Calculated properties

bare (110)-oriented molybdenum surface, ordered monolayer of the sulfonic acid C18H38O3S (R-SO3H → RSO3* + ½ H2, R = octadecyl), surface density 4.77 molecules per nm², 1 in each cell by rev-vdW-DF2 (remark: this kind of calculation missed its lab check) → monolayer height, measured from the uncoated surface's highest atom to the molecules' highest atom with H omitted 22.1 Å
2×1 reconstruction of Ge(100) with one H at each end of every dimer, ordered monolayer of the alkyne C12H5F17 (Ge-H* + R-C≡CH → Ge-CH=CHR*, R = 1H,1H,2H,2H-perfluorodecyl), surface density 3.13 molecules per nm², 2 in each cell by rev-vdW-DF2 (remark: this kind of calculation missed its lab check) → monolayer height, measured from the uncoated surface's highest atom to the molecules' highest atom with H omitted 13.5 Å
bare Cu2O(111) surface, ordered monolayer of the sulfonic acid C12H26O3S (R-SO3H → RSO3* + H*, R = dodecyl, H* on a surface anion), surface density 3.23 molecules per nm², 1 in each cell by rev-vdW-DF2 (remark: this kind of calculation missed its lab check; a non-stoichiometric surface may be more stable; includes a rearrangement of the surface) → monolayer height, measured from the uncoated surface's highest atom to the molecules' highest atom with H omitted 11.9 Å
bare (110)-oriented tungsten surface, ordered monolayer of the alkyne C6H10 (R-C≡CH → RCC* + ½ H2, R = butyl), surface density 4.04 molecules per nm², 2 in each cell by rev-vdW-DF2 (remark: this kind of calculation missed its lab check) → monolayer height, measured from the uncoated surface's highest atom to the molecules' highest atom with H omitted 5.8 Å
pristine anatase TiO2(101), ordered monolayer of the phosphonic acid C11H25O3P (R-PO(OH)2 → RPO3H* + H*, R = undecyl, H* on a surface anion), surface density 2.58 molecules per nm², 1 in each cell by rev-vdW-DF2 (remark: this kind of calculation missed its lab check) → monolayer height, measured from the uncoated surface's highest atom to the molecules' highest atom with H omitted 9.0 Å
bare (0001)-oriented cobalt surface, ordered monolayer of the carboxylic acid C9H18O2 (R-COOH → RCOO* + ½ H2, R = octyl), surface density 3.81 molecules per nm², 1 in each cell by rev-vdW-DF2 (remark: this kind of calculation missed its lab check) → monolayer height, measured from the uncoated surface's highest atom to the molecules' highest atom with H omitted 9.7 Å
bare monoclinic WO3(001), ordered monolayer of the carboxylic acid C11H5F17O2 (R-COOH → RCOO* + H*, R = 1H,1H,2H,2H-perfluorodecyl, H* on a surface anion), 3.69 molecules per nm², 2 per cell by rev-vdW-DF2 (remark: this kind of calculation missed its lab check; protons moved, so the layer isn't quite the equation's product) → monolayer height, measured from the uncoated surface's highest atom to the molecules' highest atom with H omitted 13.2 Å
bare (111)-oriented copper surface, ordered monolayer of the alkyne C10H18 (R-C≡CH → RCC* + ½ H2, R = octyl), surface density 3.64 molecules per nm², 1 in each cell by rev-vdW-DF2 (remark: this kind of calculation missed its lab check) → monolayer height, measured from the uncoated surface's highest atom to the molecules' highest atom with H omitted 8.4 Å
pristine α-Al2O3(0001), ordered monolayer of the phosphonic acid C12H11O3P (R-PO(OH)2 → RPO3H* + H*, R = biphenyl-4-yl, H* on a surface anion), surface density 3.41 molecules per nm², 2 in each cell by rev-vdW-DF2 (remark: this kind of calculation missed its lab check; protons moved, so the layer isn't quite the equation's product; includes a rearrangement of the surface) → monolayer height, measured from the uncoated surface's highest atom to the molecules' highest atom with H omitted 10.1 Å
bare rutile SnO2(110), ordered monolayer of the thiol C8H18S (R-SH → RS* + H*, R = octyl, H* on a surface anion), surface density 4.66 molecules per nm², 2 in each cell by rev-vdW-DF2 (remark: this kind of calculation missed its lab check; sensitive to the slab's thickness; the slab's gap closes, so charge may pass between its sides) → monolayer height, measured from the uncoated surface's highest atom to the molecules' highest atom with H omitted 10.0 Å
2×1 reconstruction of Si(100) with one H at each end of every dimer, ordered monolayer of the alkene C14H28 (Si-H* + R-CH=CH2 → Si-CH2CH2R*, R = dodecyl), surface density 3.38 molecules per nm², 2 in each cell by rev-vdW-DF2 (remark: this kind of calculation missed its lab check) → monolayer height, measured from the uncoated surface's highest atom to the molecules' highest atom with H omitted 10.8 Å
bare (0001)-oriented ruthenium surface, ordered monolayer of the sulfonic acid C18H38O3S (R-SO3H → RSO3* + ½ H2, R = octadecyl), surface density 4.54 molecules per nm², 2 in each cell by rev-vdW-DF2 (remark: this kind of calculation missed its lab check) → monolayer height, measured from the uncoated surface's highest atom to the molecules' highest atom with H omitted 20.8 Å
bare Pt(111), ordered monolayer of the thiol C18H38S (R-SH → RS* + ½ H2, R = octadecyl), 5 molecules per nm², 1 per cell by rev-vdW-DF2 (remark: this kind of calculation missed its lab check) → monolayer height, measured from the uncoated surface's highest atom to the molecules' highest atom with H omitted 21.4 Å
bare Ag(111), ordered monolayer of the phosphonic acid C12H27O3P (R-PO(OH)2 → RPO3H* + ½ H2, R = dodecyl), 3.97 molecules per nm², 2 per cell by rev-vdW-DF2 (remark: this kind of calculation missed its lab check) → monolayer height, measured from the uncoated surface's highest atom to the molecules' highest atom with H omitted 13.4 Å
(101) surface of α-cristobalite SiO2 with a single-silanol density of 4.9 nm⁻², ordered monolayer of the silanetriol C2H8O3Si (O-H* + R-Si(OH)3 → O-Si(OH)2R* + H2O, R = ethyl), surface density 2.45 molecules per nm², 1 in each cell by rev-vdW-DF2 (remark: this kind of calculation missed its lab check; the silanes aren't cross-linked) → monolayer height, measured from the uncoated surface's highest atom to the molecules' highest atom with H omitted 2.6 Å
clean (001) surface of monoclinic HfO2, ordered monolayer of the phosphonic acid C10H6F17O3P (R-PO(OH)2 → RPO3H* + H*, R = 1H,1H,2H,2H-perfluorodecyl, H* on a surface anion), surface density 2.53 molecules per nm², 2 in each cell by rev-vdW-DF2 (remark: this kind of calculation missed its lab check; protons moved, so the layer isn't quite the equation's product; includes a rearrangement of the surface) → monolayer height, measured from the uncoated surface's highest atom to the molecules' highest atom with H omitted 11.1 Å